{"formula": "methylated a-SiO₂ (SiOCH model) with 2.8 Si-CH₃ and 1.4 OH per nm²", "case": "reaction O-[C3H9Si]* + HfCl4 → O-HfCl3* + [C3H9Si]Cl at a full inhibitor layer of (dimethylamino)trimethylsilane (bound by SiMe3(NMe2) + H* → SiC3H9* + C2H7N; 0.7 per nm²), 1.45 nm² cell", "xc": "r²SCAN+rVV10", "remark": "one patch of a glass that a learned potential made; the slab may have a lower form", "reacting Si–Cl bond distance at the saddle point [angstrom]": 2.56, "reacting Hf–O bond distance at the saddle point [angstrom]": 2.16, "reacting Si–O bond distance at the saddle point [angstrom]": 2.08, "reacting Hf–Cl bond distance at the saddle point [angstrom]": 2.49}